Calculated properties

1. CsKAs2F8 [C2]: r2SCAN meta-GGA calculated bandgap energy 5.11 eV
2. In₄GaNAs₄ [I-4], (100) facet, 18.2 Å thick film: HSE03 calculated bandgap energy 0.93 eV
3. Pb₂CdS₃ [Imm2]: HSE06 hybrid DFT calculated bandgap energy 1.33 eV
4. CdHg₂Zn₂Se₅ [Imm2], (010) facet, 8.3 Å thick film: HSE06 hybrid DFT calculated bandgap energy 1.67 eV